DFT results

Si(100)-(2×1) with every dimer capped by one NH<sub>2</sub> and one H, the NH<sub>2</sub> groups aligned on one side of the row, Si atom (in ClH2Si; bonded to 2 H and Cl, and to N of the surface) of the adsorbed product of the step N-H* + SiH2Cl2 → N-SiH2Cl* + HCl, coverage 0.85 per nm² by HSE06 ΔSCF on r2SCAN+rVV10 geometries (remark: its lab check passed, but had no case like this; the product may have lower forms) => binding energy E<sub>b</sub> of the silicon 2p3/2 level with respect to the vacuum level of the surface without adsorbates (calibrated to one measured line) 106.04 eV, Si 2p3/2 binding energy shift relative to the substrate peak 2.68 eV
reaction Mo(PhEt)2* → Mo(PhEt)* + PhEt* on Mo(321) precovered with 7.8 H per nm², 1.67 nm² cell, PhEt: ethylbenzene by harmonic transition-state theory on r2SCAN+rVV10//rev-vdW-DF2 (remark: the same calculation in rev-vdW-DF2 missed its lab check on clean surfaces' barriers; an adsorbate's ring lies on the surface, and has nearly left its metal; DFT didn't follow the whole path; may be too fast, as any rise to the separated fragments isn't counted) => log10 k<sub>fwd</sub> (s⁻¹) at 200 °C 7.7, log10 k<sub>fwd</sub> (s⁻¹) at 300 °C 8.7, log10 k<sub>fwd</sub> (s⁻¹) at 400 °C 9.4